compound; space group; case; functional; remark; calculated E_gap [eV]
Ni3PO7; R3m; -; TM; "not the ground state; doubtful"; 0.00
SrTi3O7; P21/m; +1% uniaxial strain along [100]; r2SCANh; -; 3.72